Relaxed structures from a DFT study of Sb on Ge's site next to a vacancy of Ge in GeO2 (P42/mnm)

They can include metastable forms and reference structures, such as a clean host or a free molecule. Learned potentials proposed many of the starting structures, and made any amorphous part.

A periodic cell (Ge46O96Sb, charge -2, net moment 1 μB), relaxed in HSE06:
143
Lattice="0 8.8155 8.5845 8.8155 0 -8.5845 0 8.8155 -8.5845" pbc="T T T"
Sb 8.808 8.816 -16.985
O 7.389 7.384 -14.321
Ge 6.644 6.628 -12.913
O 7.787 9.639 -12.758
O 7.461 7.468 -11.45
Ge 4.4 8.81 -11.451
O 5.765 10.166 -11.457
O 7.443 11.912 -11.443
Ge 8.812 13.236 -11.446
O 7.97 5.27 -10.02
Ge 6.614 6.615 -10.037
O 5.27 7.971 -10.026
O 3.563 9.678 -10.017
O 7.985 9.652 -10.037
Ge 6.645 10.999 -10.022
O 5.262 12.358 -10.022
O 7.96 14.081 -10.009
O 7.431 3.105 -8.607
Ge 8.806 4.415 -8.582
O 5.758 5.761 -8.598
O 3.103 7.441 -8.61
O 7.465 7.463 -8.593
Ge 4.416 8.809 -8.585
O 1.395 10.209 -8.566
O 5.775 10.154 -8.595
O 3.067 11.877 -8.565
O 7.478 11.859 -8.591
Ge 4.417 13.206 -8.578
O 5.747 14.557 -8.568
O 7.417 16.23 -8.566
Ge 6.603 2.203 -7.157
O 5.254 3.571 -7.151
O 3.552 5.263 -7.166
Ge 6.61 6.613 -7.161
O 5.279 7.96 -7.157
O 3.583 9.667 -7.158
O 7.965 9.666 -7.159
Ge 6.613 11.017 -7.154
O 5.273 12.352 -7.164
O 7.963 14.037 -7.162
O 7.851 0.955 -7.124
O 7.953 5.276 -7.15
Ge 2.196 6.621 -7.145
O 0.954 7.869 -7.131
Ge 2.213 11.033 -7.086
Ge 6.588 15.401 -7.092
O 5.692 1.41 -5.711
O 3.054 3.058 -5.722
O 7.439 3.096 -5.704
Ge 4.38 4.436 -5.721
Ge 8.811 4.405 -5.718
O 1.391 5.704 -5.712
O 5.756 5.765 -5.723
O 3.114 7.423 -5.713
O 7.47 7.469 -5.726
Ge 4.392 8.798 -5.721
O 5.765 10.156 -5.723
O 1.398 10.251 -5.715
O 3.118 11.925 -5.71
O 7.473 11.864 -5.722
Ge 4.407 13.219 -5.72
O 5.697 14.506 -5.71
Ge 6.565 2.276 -4.303
O 5.24 3.58 -4.286
O 3.547 5.268 -4.282
O 7.956 5.286 -4.289
Ge 6.613 6.622 -4.291
Ge 2.146 6.671 -4.284
O 5.287 7.964 -4.287
O 3.578 9.656 -4.281
O 7.965 9.665 -4.291
Ge 2.191 10.995 -4.322
Ge 6.609 11.021 -4.294
O 0.846 12.402 -4.281
O 5.267 12.358 -4.276
O 7.974 14.048 -4.28
O 3.542 14.082 -4.277
Ge 2.208 15.425 -4.292
O 5.234 16.783 -4.288
O 0.907 7.919 -4.214
O 3.057 3.061 -2.858
Ge 0.014 4.404 -2.858
Ge 4.39 4.426 -2.855
O 5.754 5.759 -2.857
Ge 0.087 8.737 -2.922
Ge 4.409 8.801 -2.858
O 1.335 10.179 -2.871
O 5.76 10.161 -2.86
O 3.052 11.866 -2.875
O 7.469 11.868 -2.86
Ge 4.409 13.225 -2.873
O 1.346 14.582 -2.859
O 5.764 14.579 -2.88
O 3.052 16.284 -2.859
O 1.384 5.705 -2.831
O 3.113 7.427 -2.83
O 7.464 7.463 -2.846
Ge 2.197 11.018 -1.45
Ge 2.227 2.227 -1.421
O 0.85 3.541 -1.418
O 3.56 5.252 -1.412
Ge 2.211 6.603 -1.426
Ge 6.588 6.589 -1.422
O 0.873 7.946 -1.409
O 5.273 7.966 -1.418
O 3.54 9.659 -1.438
O 7.949 9.679 -1.442
Ge 6.595 11.035 -1.435
O 0.844 12.364 -1.44
O 5.255 12.379 -1.442
O 3.56 14.072 -1.442
Ge 2.216 15.415 -1.428
O 0.861 16.769 -1.443
O 1.349 5.757 0.005
O 3.06 7.462 0.004
Ge 0 8.816 -0.018
Ge 4.397 8.823 0.002
O 1.351 10.169 -0.008
O 5.704 10.201 -0.026
O 3.057 11.873 -0.013
Ge 0.011 13.217 0.001
Ge 4.408 13.224 -0.004
O 1.378 14.53 -0.023
O 0.846 3.585 1.428
O 3.549 5.26 1.421
Ge 2.211 6.607 1.432
O 0.854 7.963 1.426
O 5.231 7.971 1.426
O 3.534 9.675 1.431
Ge 2.204 11.021 1.425
O 0.86 12.351 1.43
O 1.345 5.766 2.864
O 3.051 7.471 2.864
Ge 0.003 8.814 2.856
Ge 4.419 8.83 2.863
O 1.349 10.161 2.861
Ge 0.018 13.239 2.864
O 0.853 7.963 4.294
O 3.535 9.675 4.299
Ge 2.196 11.017 4.294
O 0.853 12.342 4.297
Ge 0 8.815 5.726
O 1.354 10.165 5.74

A periodic cell (Ge46O96Sb, charge -3), relaxed in HSE06:
143
Lattice="0 8.8155 8.5845 8.8155 0 -8.5845 0 8.8155 -8.5845" pbc="T T T"
O 7.387 7.388 -14.321
Ge 6.641 6.641 -12.908
Ge 6.669 10.961 -12.865
O 7.9 9.731 -12.794
O 7.449 7.449 -11.45
Ge 4.406 8.831 -11.444
O 5.692 10.205 -11.416
O 7.426 11.939 -11.416
Ge 8.799 13.224 -11.444
O 7.968 5.264 -10.021
Ge 6.613 6.613 -10.041
O 5.264 7.968 -10.021
O 3.537 9.664 -10.003
O 7.962 9.669 -10.03
Ge 6.63 11.001 -10.02
O 5.258 12.372 -10.006
O 7.967 14.094 -10.003
O 7.432 3.107 -8.606
Ge 4.407 4.408 -8.582
Ge 8.806 4.416 -8.583
O 5.758 5.758 -8.598
O 3.107 7.432 -8.606
O 7.46 7.461 -8.597
Ge 4.415 8.807 -8.583
O 1.396 10.212 -8.565
O 5.762 10.161 -8.584
O 3.066 11.882 -8.566
O 7.47 11.869 -8.584
O 5.749 14.565 -8.566
O 7.419 16.235 -8.565
Sb 0 8.816 -8.398
O 5.253 3.562 -7.154
O 3.561 5.254 -7.154
O 7.956 5.282 -7.155
Ge 6.612 6.613 -7.163
O 5.282 7.957 -7.155
O 3.589 9.665 -7.16
O 7.964 9.666 -7.169
Ge 6.611 11.019 -7.155
O 5.27 12.361 -7.165
O 7.966 14.042 -7.16
O 7.857 0.959 -7.136
Ge 6.61 2.206 -7.142
Ge 2.205 6.61 -7.142
O 0.958 7.857 -7.136
Ge 2.226 11.042 -7.09
Ge 6.589 15.405 -7.09
O 5.695 1.397 -5.713
O 3.051 3.051 -5.723
O 7.419 3.12 -5.713
Ge 4.407 4.408 -5.701
Ge 8.796 4.391 -5.72
O 1.396 5.696 -5.713
O 5.764 5.764 -5.724
O 3.12 7.419 -5.713
O 7.471 7.471 -5.728
Ge 4.391 8.796 -5.72
O 1.427 10.244 -5.737
O 5.766 10.158 -5.723
O 3.12 11.936 -5.708
O 7.473 11.865 -5.723
Ge 4.407 13.223 -5.721
O 5.695 14.511 -5.708
O 5.261 3.554 -4.282
O 3.554 5.261 -4.282
O 7.963 5.293 -4.288
Ge 6.617 6.617 -4.292
Ge 2.145 6.67 -4.281
O 5.293 7.964 -4.288
O 3.586 9.659 -4.283
O 7.964 9.667 -4.296
Ge 2.174 10.99 -4.324
Ge 6.609 11.022 -4.293
O 0.843 12.401 -4.283
O 5.271 12.36 -4.278
O 7.972 14.045 -4.283
O 3.544 14.087 -4.278
Ge 2.206 15.425 -4.293
O 5.229 16.788 -4.283
O 0.915 7.901 -4.21
Ge 0 8.816 -3.034
O 3.053 3.054 -2.856
Ge 0.015 4.407 -2.859
Ge 4.408 4.408 -2.864
O 5.761 5.762 -2.856
Ge 4.408 8.8 -2.859
O 1.366 10.182 -2.866
O 5.763 10.161 -2.859
O 3.059 11.875 -2.879
O 7.47 11.868 -2.859
Ge 4.407 13.223 -2.872
O 1.345 14.579 -2.859
O 5.755 14.571 -2.879
O 3.052 16.285 -2.859
O 1.389 5.693 -2.831
O 3.123 7.426 -2.831
O 7.467 7.467 -2.847
Ge 2.202 11.018 -1.456
Ge 2.224 2.225 -1.422
O 0.848 3.538 -1.419
O 3.557 5.259 -1.422
Ge 2.185 6.63 -1.436
Ge 6.591 6.591 -1.422
O 0.853 7.963 -1.445
O 5.278 7.967 -1.419
O 3.551 9.663 -1.437
O 7.952 9.679 -1.444
Ge 6.597 11.034 -1.43
O 0.847 12.367 -1.437
O 5.255 12.376 -1.439
O 3.56 14.07 -1.439
Ge 2.218 15.413 -1.43
O 0.863 16.768 -1.444
Ge 0 8.816 -0.054
Ge 4.407 4.408 0
O 1.345 5.762 0
O 3.053 7.47 0
Ge 4.399 8.825 0.001
O 1.355 10.17 -0.013
O 5.708 10.199 -0.022
O 3.057 11.873 -0.013
Ge 0.009 13.215 0.002
O 1.383 14.524 -0.022
O 0.849 3.59 1.424
O 3.545 5.27 1.419
Ge 2.203 6.612 1.429
O 0.85 7.965 1.415
O 5.226 7.966 1.425
O 3.533 9.674 1.43
Ge 2.202 11.018 1.421
O 0.858 12.349 1.43
Ge 0 8.816 2.843
O 1.342 5.766 2.862
O 3.049 7.474 2.862
Ge 4.424 8.835 2.865
O 1.344 10.16 2.856
Ge 0.019 13.24 2.865
O 0.851 7.964 4.289
O 3.522 9.668 4.296
Ge 2.198 11.014 4.292
O 0.852 12.338 4.296
Ge 0 8.816 5.722
O 1.348 10.164 5.737

A periodic cell (Ge46O96Sb, charge -2, net moment 1 μB), relaxed in DD-r2SCAN (24.9% exact exchange):
143
Lattice="0 8.7384 8.5328 8.7384 0 -8.5328 0 8.7384 -8.5328" pbc="T T T"
Sb 8.73 8.739 -16.876
O 7.33 7.325 -14.233
O 7.901 5.19 -12.784
Ge 6.589 6.574 -12.834
O 7.73 9.561 -12.69
O 7.398 7.41 -11.379
Ge 4.363 8.735 -11.379
O 5.71 10.077 -11.386
O 7.38 11.809 -11.373
Ge 8.735 13.12 -11.375
O 7.897 5.228 -9.958
Ge 6.555 6.558 -9.974
O 5.226 7.9 -9.963
O 3.528 9.596 -9.953
O 7.911 9.571 -9.976
Ge 6.584 10.903 -9.96
O 5.219 12.247 -9.958
O 7.887 13.96 -9.947
O 7.367 3.082 -8.551
O 3.079 7.378 -8.555
Ge 4.369 4.371 -8.536
Ge 8.729 4.378 -8.527
O 5.705 5.709 -8.543
O 7.402 7.402 -8.539
Ge 4.376 8.733 -8.53
Ge 8.737 8.74 -8.549
O 1.38 10.118 -8.512
O 5.721 10.063 -8.54
O 3.042 11.776 -8.509
O 7.414 11.758 -8.538
Ge 4.377 13.091 -8.522
O 5.694 14.427 -8.513
O 7.354 16.09 -8.513
O 7.776 0.952 -7.081
Ge 6.54 2.19 -7.109
O 5.21 3.539 -7.105
O 3.52 5.219 -7.121
O 7.881 5.233 -7.104
Ge 2.181 6.559 -7.097
Ge 6.552 6.557 -7.115
O 0.95 7.796 -7.087
O 5.236 7.889 -7.111
O 3.547 9.586 -7.112
O 7.893 9.585 -7.113
Ge 6.556 10.92 -7.108
O 5.229 12.242 -7.117
O 7.89 13.917 -7.116
Ge 2.189 10.933 -7.04
Ge 6.533 15.269 -7.046
O 5.638 1.396 -5.672
O 3.029 3.035 -5.685
O 7.374 3.074 -5.665
Ge 4.341 4.397 -5.683
Ge 8.735 4.366 -5.681
O 1.378 5.648 -5.676
O 5.702 5.713 -5.685
O 3.093 7.359 -5.676
O 7.407 7.407 -5.688
Ge 4.354 8.723 -5.683
O 5.712 10.065 -5.685
O 1.377 10.157 -5.677
O 3.089 11.82 -5.673
O 7.41 11.763 -5.685
Ge 4.368 13.104 -5.682
O 5.647 14.38 -5.673
Ge 6.504 2.256 -4.275
O 5.194 3.549 -4.256
O 3.512 5.225 -4.253
O 7.884 5.243 -4.26
Ge 2.134 6.605 -4.257
Ge 6.555 6.565 -4.263
O 5.244 7.893 -4.258
O 3.543 9.575 -4.252
O 7.893 9.584 -4.262
Ge 2.168 10.896 -4.293
Ge 6.551 10.924 -4.265
O 0.842 12.292 -4.252
Ge 2.188 15.291 -4.262
O 5.192 16.634 -4.259
O 0.907 7.843 -4.183
O 5.224 12.248 -4.249
O 3.508 13.962 -4.249
Ge 0.088 8.659 -2.903
O 1.319 10.088 -2.85
O 3.028 11.765 -2.855
Ge 4.37 13.11 -2.854
O 5.712 14.451 -2.86
O 3.032 3.038 -2.838
Ge 0.013 4.366 -2.838
Ge 4.351 4.388 -2.833
O 1.37 5.651 -2.81
O 5.7 5.706 -2.837
O 3.09 7.364 -2.809
O 7.401 7.4 -2.825
Ge 4.37 8.725 -2.838
O 5.707 10.071 -2.839
O 7.405 11.768 -2.839
O 1.331 14.453 -2.838
O 3.028 16.145 -2.839
Ge 2.207 2.208 -1.409
O 0.844 3.508 -1.406
O 3.526 5.208 -1.4
Ge 2.192 6.544 -1.415
Ge 6.529 6.53 -1.41
O 0.868 7.874 -1.398
O 5.229 7.895 -1.407
O 3.505 9.577 -1.426
O 7.877 9.597 -1.428
Ge 2.178 10.923 -1.439
Ge 6.538 10.938 -1.423
O 0.839 12.254 -1.428
O 5.211 12.269 -1.432
O 3.526 13.952 -1.432
Ge 2.196 15.281 -1.416
O 0.856 16.62 -1.43
O 1.335 5.704 0.008
O 3.035 7.4 0.007
Ge 4.358 8.746 0.005
O 1.336 10.077 -0.006
O 5.65 10.111 -0.022
O 3.033 11.772 -0.01
Ge 0.009 13.101 0.004
O 1.363 14.4 -0.02
O 0.841 3.552 1.422
O 3.514 5.218 1.418
Ge 2.19 6.55 1.426
O 0.849 7.891 1.42
O 5.187 7.899 1.42
O 3.5 9.592 1.426
Ge 2.184 10.924 1.419
O 0.853 12.24 1.423
O 1.33 5.715 2.85
O 3.027 7.409 2.85
Ge 0.003 8.737 2.841
Ge 4.379 8.75 2.849
O 1.334 10.069 2.846
Ge 0.015 13.123 2.849
O 0.848 7.891 4.272
O 3.5 9.592 4.276
Ge 2.176 10.921 4.272
O 0.847 12.232 4.275
Ge -0.001 8.739 5.696
O 1.339 10.074 5.709

A periodic cell (Ge46O96Sb, charge -3), relaxed in DD-r2SCAN (24.9% exact exchange):
143
Lattice="0 8.7384 8.5328 8.7384 0 -8.5328 0 8.7384 -8.5328" pbc="T T T"
O 7.329 7.329 -14.232
Ge 6.587 6.588 -12.828
Ge 6.604 10.872 -12.785
O 7.826 9.651 -12.71
O 7.388 7.388 -11.376
Ge 4.368 8.753 -11.371
Ge 8.724 13.109 -11.371
O 5.639 10.114 -11.344
O 7.362 11.838 -11.344
O 7.896 5.221 -9.957
Ge 6.555 6.556 -9.977
O 5.22 7.896 -9.957
O 7.89 9.587 -9.966
Ge 6.571 10.906 -9.957
O 3.504 9.582 -9.939
O 5.215 12.262 -9.941
O 7.895 13.973 -9.939
O 7.369 3.084 -8.55
Ge 4.369 4.369 -8.529
Ge 8.73 4.378 -8.527
O 5.705 5.705 -8.542
O 3.083 7.369 -8.55
O 7.398 7.398 -8.541
Ge 4.377 8.73 -8.527
O 1.382 10.121 -8.511
O 5.709 10.07 -8.529
O 3.042 11.781 -8.51
O 7.406 11.768 -8.529
Ge 4.369 13.108 -8.527
O 5.696 14.435 -8.51
O 7.356 16.095 -8.511
Sb 0 8.739 -8.34
O 7.783 0.955 -7.091
Ge 6.547 2.191 -7.093
O 5.209 3.53 -7.108
O 3.529 5.209 -7.108
O 7.886 5.239 -7.108
Ge 2.191 6.548 -7.093
Ge 6.555 6.555 -7.116
O 0.955 7.783 -7.091
O 5.238 7.886 -7.108
O 3.555 9.584 -7.113
O 7.892 9.584 -7.122
Ge 6.554 10.922 -7.109
O 5.226 12.251 -7.116
O 7.893 13.922 -7.113
Ge 2.203 10.942 -7.043
Ge 6.534 15.273 -7.043
O 5.639 1.384 -5.675
O 3.027 3.028 -5.685
O 7.354 3.099 -5.675
Ge 4.369 4.369 -5.664
Ge 8.721 4.354 -5.681
O 1.383 5.64 -5.675
O 5.711 5.711 -5.685
O 3.098 7.355 -5.675
O 7.408 7.409 -5.69
Ge 4.353 8.722 -5.681
O 1.409 10.148 -5.699
O 5.713 10.066 -5.684
O 3.091 11.83 -5.67
O 7.41 11.763 -5.684
Ge 4.369 13.108 -5.682
O 5.646 14.385 -5.67
O 5.217 3.521 -4.252
O 3.521 5.217 -4.252
O 7.892 5.25 -4.258
Ge 2.133 6.605 -4.253
Ge 6.559 6.56 -4.262
O 5.249 7.893 -4.258
O 3.551 9.578 -4.253
O 7.892 9.585 -4.265
Ge 2.15 10.889 -4.295
Ge 6.552 10.925 -4.263
O 0.839 12.29 -4.253
O 7.899 13.925 -4.253
Ge 2.186 15.291 -4.263
O 5.186 16.638 -4.253
O 0.912 7.826 -4.177
O 5.227 12.249 -4.249
O 3.51 13.966 -4.249
Ge 0 8.739 -3.015
O 3.034 11.773 -2.858
Ge 4.369 13.108 -2.852
O 5.703 14.442 -2.858
O 3.03 3.03 -2.835
Ge 0.014 4.368 -2.838
Ge 4.369 4.369 -2.841
O 1.375 5.639 -2.811
O 5.708 5.709 -2.835
O 3.099 7.363 -2.811
O 7.404 7.404 -2.825
Ge 4.37 8.724 -2.838
O 1.35 10.089 -2.843
O 5.71 10.07 -2.837
O 7.407 11.766 -2.837
O 1.331 14.449 -2.837
O 3.027 16.146 -2.837
Ge 2.206 2.206 -1.408
O 0.843 3.504 -1.406
O 3.523 5.215 -1.408
Ge 6.532 6.533 -1.408
Ge 2.167 6.571 -1.425
O 0.848 7.89 -1.433
O 5.234 7.895 -1.406
O 3.517 9.581 -1.424
O 7.88 9.597 -1.429
Ge 2.182 10.921 -1.444
Ge 6.539 10.937 -1.416
O 0.842 12.256 -1.424
O 5.211 12.266 -1.427
O 3.527 13.95 -1.427
Ge 2.198 15.278 -1.416
O 0.858 16.619 -1.429
Ge 0 8.739 -0.051
O 1.331 5.709 0.004
O 3.029 7.407 0.004
Ge 4.361 8.747 0.005
O 1.34 10.079 -0.009
O 5.655 10.108 -0.017
O 3.033 11.772 -0.009
Ge 0.008 13.1 0.005
O 1.369 14.394 -0.017
O 0.845 3.556 1.42
O 3.512 5.226 1.416
Ge 2.183 6.555 1.424
O 0.845 7.893 1.41
O 5.183 7.893 1.42
O 3.499 9.591 1.425
Ge 2.183 10.922 1.416
O 0.852 12.238 1.425
O 1.327 5.714 2.848
O 3.024 7.411 2.848
Ge 0 8.739 2.829
O 1.33 10.069 2.843
Ge 4.385 8.755 2.852
Ge 0.016 13.124 2.852
O 0.846 7.893 4.267
O 3.488 9.584 4.275
Ge 2.178 10.917 4.271
O 0.846 12.227 4.275
Ge 0 8.739 5.693
O 1.334 10.073 5.707

A periodic cell (Ge46O96Sb, charge -3), relaxed in r2SCAN:
143
Lattice="0 8.8232 8.6103 8.8232 0 -8.6103 0 8.8232 -8.6103" pbc="T T T"
O 7.401 7.401 -14.36
Ge 6.649 6.65 -12.945
Ge 6.676 10.97 -12.9
O 7.91 9.736 -12.842
O 7.458 7.459 -11.482
Ge 4.41 8.838 -11.474
Ge 8.808 13.236 -11.474
O 5.697 10.213 -11.447
O 7.434 11.949 -11.447
Ge 6.619 6.619 -10.068
O 7.968 9.678 -10.059
O 7.974 5.27 -10.047
O 5.269 7.974 -10.047
O 3.539 9.674 -10.029
Ge 6.635 11.012 -10.047
O 5.264 12.382 -10.032
O 7.973 14.107 -10.029
O 7.441 3.11 -8.627
Ge 4.411 4.412 -8.604
Ge 8.814 4.42 -8.605
O 5.761 5.762 -8.62
O 3.109 7.441 -8.627
O 7.468 7.469 -8.62
Ge 4.419 8.815 -8.605
O 1.398 10.221 -8.586
O 5.765 10.169 -8.607
O 3.07 11.894 -8.587
O 7.477 11.881 -8.607
Ge 4.411 13.235 -8.606
O 5.752 14.576 -8.587
O 7.425 16.249 -8.586
Sb 0 8.823 -8.415
Ge 6.616 2.207 -7.158
O 5.259 3.564 -7.172
O 3.563 5.26 -7.172
O 7.963 5.288 -7.173
Ge 2.207 6.616 -7.159
Ge 6.618 6.619 -7.181
O 5.287 7.963 -7.173
O 3.59 9.675 -7.177
O 7.97 9.676 -7.188
Ge 6.617 11.029 -7.173
O 5.275 12.371 -7.182
O 7.972 14.056 -7.177
O 7.866 0.957 -7.138
O 0.957 7.866 -7.138
Ge 2.226 11.05 -7.106
Ge 6.597 15.42 -7.106
O 5.698 1.398 -5.726
O 3.055 3.055 -5.737
O 7.425 3.126 -5.726
Ge 4.411 4.412 -5.714
Ge 8.804 4.396 -5.733
O 1.398 5.698 -5.726
O 5.768 5.768 -5.737
O 3.125 7.425 -5.726
O 7.479 7.479 -5.742
Ge 4.395 8.805 -5.733
O 1.422 10.245 -5.75
O 5.769 10.166 -5.736
O 3.122 11.945 -5.721
O 7.481 11.877 -5.736
Ge 4.411 13.235 -5.734
O 5.701 14.525 -5.721
O 5.267 3.556 -4.29
O 3.555 5.268 -4.29
O 7.97 5.299 -4.297
Ge 6.623 6.623 -4.301
Ge 2.147 6.676 -4.29
O 5.299 7.97 -4.297
O 3.586 9.668 -4.292
O 7.97 9.677 -4.304
Ge 2.173 10.997 -4.334
Ge 6.615 11.032 -4.302
O 0.845 12.41 -4.292
O 5.277 12.37 -4.287
O 3.546 14.1 -4.287
O 7.978 14.06 -4.292
Ge 2.208 15.439 -4.302
O 5.236 16.802 -4.292
O 0.912 7.911 -4.232
Ge 0 8.823 -3.044
O 3.058 3.058 -2.861
Ge 0.015 4.411 -2.864
Ge 4.411 4.412 -2.869
O 5.765 5.766 -2.861
O 7.474 7.475 -2.851
Ge 4.412 8.808 -2.864
O 1.365 10.188 -2.871
O 5.766 10.169 -2.863
O 3.063 11.887 -2.884
O 7.477 11.88 -2.863
Ge 4.411 13.235 -2.877
O 1.346 14.59 -2.863
O 5.76 14.584 -2.884
O 3.056 16.301 -2.863
O 1.389 5.698 -2.837
O 3.125 7.434 -2.837
Ge 2.204 11.028 -1.458
Ge 2.227 2.228 -1.421
O 0.85 3.54 -1.419
O 3.558 5.265 -1.422
Ge 2.188 6.635 -1.436
Ge 6.595 6.596 -1.421
O 0.855 7.969 -1.448
O 5.283 7.973 -1.419
O 3.553 9.673 -1.437
O 7.957 9.689 -1.444
Ge 6.603 11.044 -1.43
O 0.849 12.377 -1.437
O 5.261 12.386 -1.439
O 3.562 14.084 -1.439
Ge 2.22 15.426 -1.43
O 0.865 16.781 -1.444
Ge 0 8.823 -0.052
O 1.345 5.766 0.004
O 3.057 7.478 0.004
Ge 4.403 8.832 0.006
O 1.354 10.178 -0.01
O 5.714 10.206 -0.017
O 3.061 11.885 -0.01
Ge 0.008 13.227 0.006
O 1.382 14.537 -0.017
O 0.851 3.59 1.433
O 3.547 5.276 1.428
Ge 2.205 6.618 1.438
O 0.852 7.971 1.423
O 5.233 7.972 1.433
O 3.535 9.684 1.438
Ge 2.204 11.028 1.429
O 0.86 12.359 1.438
O 1.342 5.77 2.874
O 3.053 7.481 2.874
Ge 0 8.823 2.855
Ge 4.428 8.842 2.878
O 1.344 10.168 2.868
Ge 0.018 13.251 2.878
O 0.853 7.97 4.306
O 3.524 9.677 4.314
Ge 2.2 11.024 4.309
O 0.853 12.348 4.314
Ge 0 8.823 5.744
O 1.348 10.172 5.759

A periodic cell (Ge46O96Sb, charge -2, net moment 1 μB), relaxed in HSEsol:
143
Lattice="0 8.7437 8.5478 8.7437 0 -8.5478 0 8.7437 -8.5478" pbc="T T T"
Sb 8.736 8.744 -16.906
O 7.337 7.332 -14.258
Ge 6.593 6.579 -12.857
O 7.718 9.558 -12.702
O 7.402 7.41 -11.397
Ge 4.365 8.737 -11.4
O 5.719 10.079 -11.407
O 7.384 11.818 -11.393
Ge 8.74 13.128 -11.395
O 7.902 5.229 -9.975
Ge 6.559 6.56 -9.991
O 5.229 7.904 -9.98
O 3.533 9.602 -9.972
O 7.917 9.577 -9.992
Ge 6.59 10.911 -9.977
O 5.221 12.254 -9.977
O 7.892 13.969 -9.964
O 7.372 3.082 -8.566
Ge 4.372 4.373 -8.55
O 5.708 5.713 -8.558
O 3.079 7.383 -8.57
O 7.406 7.405 -8.554
O 5.726 10.07 -8.555
O 7.418 11.765 -8.552
Ge 8.734 4.38 -8.542
Ge 4.379 8.739 -8.546
O 1.383 10.125 -8.527
O 3.044 11.783 -8.524
Ge 4.38 13.098 -8.538
O 5.698 14.436 -8.528
O 7.357 16.099 -8.528
O 7.785 0.949 -7.084
Ge 6.545 2.189 -7.123
O 5.213 3.541 -7.118
O 3.522 5.222 -7.134
O 7.887 5.235 -7.117
Ge 2.181 6.565 -7.11
Ge 6.556 6.56 -7.128
O 0.947 7.805 -7.09
O 5.238 7.895 -7.124
O 3.55 9.592 -7.125
O 7.898 9.59 -7.126
Ge 2.191 10.94 -7.052
Ge 6.56 10.927 -7.12
O 5.232 12.25 -7.129
O 7.895 13.926 -7.129
Ge 6.537 15.278 -7.057
O 5.641 1.4 -5.683
O 3.03 3.035 -5.695
O 7.379 3.077 -5.678
Ge 4.344 4.4 -5.693
Ge 8.741 4.37 -5.691
O 1.38 5.652 -5.685
O 5.707 5.717 -5.695
O 3.094 7.362 -5.686
O 7.411 7.411 -5.699
Ge 4.356 8.729 -5.693
O 5.716 10.071 -5.695
O 1.376 10.16 -5.687
O 3.09 11.826 -5.682
O 7.415 11.769 -5.695
Ge 4.371 13.111 -5.693
O 5.651 14.389 -5.682
Ge 6.515 2.256 -4.284
O 5.198 3.55 -4.264
O 3.514 5.229 -4.26
O 7.89 5.246 -4.268
Ge 2.131 6.614 -4.265
Ge 6.559 6.569 -4.27
O 5.246 7.899 -4.266
O 3.546 9.581 -4.26
O 7.898 9.589 -4.269
Ge 2.169 10.903 -4.301
Ge 6.556 10.931 -4.272
O 0.843 12.3 -4.26
O 5.226 12.255 -4.257
O 7.906 13.936 -4.259
O 3.511 13.97 -4.257
Ge 2.189 15.3 -4.271
O 5.193 16.642 -4.267
O 0.899 7.854 -4.198
Ge 0.083 8.668 -2.909
O 1.32 10.096 -2.855
O 3.029 11.772 -2.861
Ge 4.373 13.118 -2.858
O 5.715 14.459 -2.866
O 3.034 3.039 -2.844
Ge 0.013 4.368 -2.843
Ge 4.354 4.391 -2.84
O 1.371 5.656 -2.817
O 5.705 5.71 -2.843
O 3.09 7.368 -2.816
O 7.405 7.404 -2.83
Ge 4.373 8.731 -2.843
O 5.711 10.077 -2.844
O 7.41 11.774 -2.844
O 1.333 14.462 -2.843
O 3.028 16.154 -2.844
Ge 2.21 2.21 -1.412
O 0.844 3.511 -1.409
O 3.529 5.211 -1.403
Ge 2.192 6.549 -1.419
Ge 6.533 6.534 -1.413
O 0.867 7.881 -1.402
O 5.232 7.9 -1.41
O 3.508 9.583 -1.429
O 7.882 9.602 -1.431
Ge 2.18 10.93 -1.442
Ge 6.542 10.945 -1.426
O 0.839 12.262 -1.43
O 5.214 12.276 -1.434
O 3.528 13.96 -1.434
Ge 2.197 15.29 -1.418
O 0.856 16.631 -1.432
O 1.336 5.709 0.007
O 3.036 7.404 0.006
Ge 0 8.745 -0.016
Ge 4.361 8.751 0.004
O 1.338 10.084 -0.006
O 5.655 10.117 -0.022
O 3.034 11.779 -0.01
Ge 0.009 13.11 0.004
O 1.364 14.411 -0.019
O 0.842 3.554 1.424
O 3.517 5.22 1.419
Ge 2.192 6.554 1.428
O 0.849 7.896 1.422
O 5.19 7.903 1.422
O 3.503 9.597 1.428
Ge 2.185 10.931 1.421
O 0.854 12.248 1.426
Ge 0.003 8.742 2.847
O 1.331 5.719 2.854
O 3.028 7.414 2.855
Ge 4.383 8.756 2.853
O 1.336 10.076 2.851
Ge 0.016 13.131 2.855
O 0.848 7.896 4.279
O 3.505 9.597 4.284
Ge 2.178 10.927 4.279
O 0.846 12.239 4.282
Ge -0.001 8.744 5.706
O 1.341 10.08 5.719
